DFT results

Q: What does r2SCAN+rVV10 give for a δ-NbN(100)/rhombohedral CuGaO2(01-12) junction?
A: The shortest distance across the interface is 2.02 Å and the interface dipole potential step ΔV is -0.86 eV.

Task: estimate the r2SCAN+rVV10 result for a body-centered tetragonal In(101)/trigonal SrMg2As2(0001) junction.
Answer: shortest distance across the interface 2.95 Å and interface dipole potential step ΔV 0.73 eV

Task: estimate the r2SCAN+rVV10 result for a fcc Al(110)/monoclinic BaBiO3(10-1) junction.
Answer: shortest distance across the interface 1.73 Å and interface dipole potential step ΔV -0.06 eV

Q: What does r2SCAN+rVV10 give for an orthorhombic AuSn4(010)/cubic GeTe(100) junction?
A: The shortest distance across the interface is 2.72 Å and the interface dipole potential step ΔV is -0.03 eV.

Task: estimate the r2SCAN+rVV10 result for a cubic YSe(100)/rock-salt LuN(100) junction.
Answer: shortest distance across the interface 2.36 Å and interface dipole potential step ΔV -0.18 eV

Q: What does r2SCAN+rVV10 give for a cubic LaSn3(110)/cubic BAs(110) junction?
A: The shortest distance across the interface is 2.63 Å and the interface dipole potential step ΔV is -1.75 eV.

Q: What does r2SCAN+rVV10 give for a hexagonal WN(10-10)/orthorhombic MoO3(100) junction?
A: The shortest distance across the interface is 2.74 Å and the interface dipole potential step ΔV is -1.51 eV.

Task: estimate the r2SCAN+rVV10 result for a hexagonal Ni3N(0001)/rhombohedral LaAlO3(01-12) junction.
Answer: shortest distance across the interface 1.86 Å

Task: estimate the r2SCAN+rVV10 result for a cubic ScAs(100)/rock-salt NiO(100) junction.
Answer: shortest distance across the interface 2.08 Å and interface dipole potential step ΔV 0.18 eV

Q: What does r2SCAN+rVV10 give for a MoSi2-type TaNi2(001)/orthorhombic Ba3P4(100) junction?
A: The shortest distance across the interface is 2.31 Å and the interface dipole potential step ΔV is 1.81 eV.

Q: What does r2SCAN+rVV10 give for a cubic Ir(111)/tetragonal HfO2(101) junction?
A: The shortest distance across the interface is 2.09 Å and the interface dipole potential step ΔV is 0.52 eV.

Task: estimate the r2SCAN+rVV10 result for an orthorhombic PtGe2(010)/rhombohedral InGaZnO4(11-20) junction.
Answer: shortest distance across the interface 1.85 Å and interface dipole potential step ΔV 0.53 eV

Q: What does r2SCAN+rVV10 give for an orthorhombic NiGe(001)/orthorhombic KAs(001) junction?
A: The shortest distance across the interface is 2.52 Å and the interface dipole potential step ΔV is 3.19 eV.

Task: estimate the r2SCAN+rVV10 result for a β′-NbRu(111)/tetragonal BaTe3(100) junction.
Answer: shortest distance across the interface 2.85 Å and interface dipole potential step ΔV -0.96 eV

Q: What does r2SCAN+rVV10 give for P63/mmc Zr2InN(0001) on Imma MgB7(001)?
A: The shortest distance across the interface is 2.30 Å and the interface dipole potential step ΔV is 0.65 eV.

Task: estimate the r2SCAN+rVV10 result for a monoclinic NbSe3(001)/spinel ZnAl2S4(110) junction.
Answer: shortest distance across the interface 2.59 Å and interface dipole potential step ΔV -0.41 eV